DFT results

formula; case; functional; remark; result
reaction Co(iPr-amd)2* → Co(iPr-amd)* + iPr-amd* on Co/Si-terminated CoSi(100) precovered with 10.2 H per nm²; 1.56 nm² cell, iPr-amd: N,N'-diisopropylacetamidinate; optB88-vdW//rev-vdW-DF2; "the same calculation in rev-vdW-DF2 missed its lab check on clean surfaces' barriers; only an estimate, as no saddle converged"; saddle-point energy with respect to the gaseous reactant -2.38 eV
Cl stripping from SiCl3OC(CH3)(CHC(CH3)(O))* to SiCl2OC(CH3)(CHC(CH3)(O))* + Cl* on NiSi(010) with Ni/Si termination (axes b < a < c); -; RPBE//rev-vdW-DF2; may include a sideways shift of the top layer, which this method favours; saddle-point energy with respect to the gaseous reactant 0.30 eV
SiBr3N(CH3)2* dissociation to SiBr2N(CH3)2* and Br* on Mo/Si-terminated t-MoSi2(110); -; r²SCAN+rVV10//rev-vdW-DF2; "the same calculation in rev-vdW-DF2 missed its lab check; further bonds break past the saddle"; saddle-point energy with respect to the gaseous reactant -2.00 eV
O2* → 2 O* on CO-precovered Ir(111) (7.8 CO/nm²); cell cross-section 1.03 nm^2; rev-vdW-DF2; "this method missed its lab check on clean surfaces' barriers; any barrier to entering the layer is left out"; saddle-point energy with respect to the gaseous reactant -1.16 eV
HCl* → Cl* + H* on Si-terminated tetragonal WSi2(112) with 12.1 preadsorbed F atoms per nm²; cell cross-section 1.24 nm^2; r²SCAN+rVV10//rev-vdW-DF2; "the same calculation in rev-vdW-DF2 missed its lab check on clean surfaces' barriers; the layer has a lower arrangement that the search missed; the surface itself rearranges; the layer rearranges into a higher form than its reference, and a lower one may exist; the search may have missed a lower arrangement of the layer; may include a further rebuilding of the surface; the saddle is mainly another motion than the bond's breaking"; "saddle-point energy with respect to the gaseous reactant 0.66 eV; ETS(covered) − ETS(clean), both relative to the gas phase 0.73 eV"
surface reaction SiH3CH3_ad → SiH2CH3_ad + H_ad on Si-terminated NbSi2(10-12) in the presence of 5.2 coadsorbed I per nm²; cell cross-section 1.53 nm^2; RPBE//rev-vdW-DF2; "the surface itself rearranges; the layer rearranges into a higher form than its reference, and a lower one may exist; any barrier to entering the layer is left out"; saddle-point energy with respect to the gaseous reactant 0.50 eV
reaction Mo(CH2CHCH2)Cp(CO)2* → Mo(CH2CHCH2)(CO)2* + (Cp)* on Mo(321) precovered with 1.8 (Cp) per nm²; cell cross-section 1.67 nm^2; r²SCAN+rVV10//rev-vdW-DF2; "the same calculation in rev-vdW-DF2 missed its lab check on clean surfaces' barriers; the barrier may be far too high, as the path may not begin at the reactant's lowest pose; a lower path, on which other bonds change too, may exist; only an estimate, as no saddle converged"; saddle-point energy with respect to the gaseous reactant -0.65 eV
reaction Rh(EtCp)(cod)* → Rh(cod)* + (EtCp)* on Rh(111) precovered with 10.2 H per nm²; 1.57 nm² cell, cod: 1,5-cyclooctadiene; rev-vdW-DF2; "this method missed its lab check on clean surfaces' barriers; the path may rise further; any barrier to entering the layer is left out; only an estimate, as no saddle converged"; saddle-point energy with respect to the gaseous reactant -0.97 eV
the reaction SiH3N(CH3)2* → SiH2N(CH3)2* + H* on Co/Si-terminated CoSi2(110); -; RPBE//rev-vdW-DF2; "it probably has a faster way to split; DFT didn't follow the whole path"; saddle-point energy with respect to the gaseous reactant 0.18 eV
the reaction NiCp(NO)* → Ni(cyclo[CCHCHCHCH])(NO)* + H* on Ni-terminated δ-Ni2Si(100) (axes b < a < c) precovered with 2.9 N(CH3)2 per nm²; 1.05 nm² cell; RPBE//rev-vdW-DF2; the surface itself rearranges; "saddle-point energy with respect to the gaseous reactant 0.82 eV; ETS(covered) − ETS(clean), both relative to the gas phase 0.94 eV"
surface reaction (CH3)2NNH2_ads → CH3N(CH2)NH2_ads + H_ads on Ru(0001) with 2.0 × 10¹⁴ cm⁻² of preadsorbed CH2CHCHCH2; cell cross-section 1.02 nm^2; rev-vdW-DF2; "this method missed its lab check on clean surfaces' barriers; any barrier to entering the layer is left out"; saddle-point energy with respect to the gaseous reactant -0.62 eV
Si3H8* → SiH3SiH2SiH2* + H* on a RuSi(110) slab (CsCl type, Ru/Si-terminated) with a preadsorbed Cl coverage of 7.2 nm⁻²; cell cross-section 0.97 nm^2; rev-vdW-DF2; "this method missed its lab check on clean surfaces' barriers; the barrier may be too high, as the path starts above the reactants' lowest state; the saddle has no imaginary mode on a rigid slab; the surface itself rearranges; the layer rearranges into a higher form than its reference, and a lower one may exist; any barrier to entering the layer is left out; the saddle is mainly another motion than the bond's breaking"; saddle-point energy with respect to the gaseous reactant -1.13 eV